[r2SCAN+U] brownmillerite-type AlMnSr₂O₅: min(E_non-FM) − E_FM = -9 meV per magnetic atom
[r2SCAN+U] Fe₄Ac₃LaO₁₂ [P4₂/nmc, tetragonal]: min(E_non-FM) − E_FM = -263 meV per magnetic atom
[DFT-r2SCAN] La2GaGe2 [Amm2]: min(E_non-FM) − E_FM = 21 meV per magnetic atom
[r2SCAN+U] Mn₂Cs₇F₁₁ [Cmmm, orthorhombic]: min(E_non-FM) − E_FM = -16 meV per magnetic atom
[r2SCAN+U+rVV10] MnLiO₂ [Cmc2₁, orthorhombic]: min(E_non-FM) − E_FM = -48 meV per magnetic atom
[r2SCAN+U] VNiLiF₇ [C2, monoclinic]: min(E_non-FM) − E_FM = -5 meV per magnetic atom
[r2SCAN+U] FeMnO₃ [C2, monoclinic]: min(E_non-FM) − E_FM = -135 meV per magnetic atom
[DFT-r2SCAN] RuFeO₃F₂ [Cc, monoclinic]: min(E_non-FM) − E_FM = -131 meV per magnetic atom
[r2SCAN+U] Mn₂Lu₂O₅ [Cmcm, orthorhombic]: min(E_non-FM) − E_FM = -29 meV per magnetic atom
[r2SCAN+rVV10] PdSiBr₇ [P1̄, triclinic] (remark: the magnetic order is undecided): min(E_non-FM) − E_FM = 0.0 meV per magnetic atom
[r2SCAN+U] IrMnSrO₆ [P312, trigonal]: min(E_non-FM) − E_FM = -116 meV per magnetic atom
[DFT-r2SCAN] Mn₄TmGe₂ [P4₂/mnm, tetragonal] (remark: 4f moments left out): min(E_non-FM) − E_FM = -218 meV per magnetic atom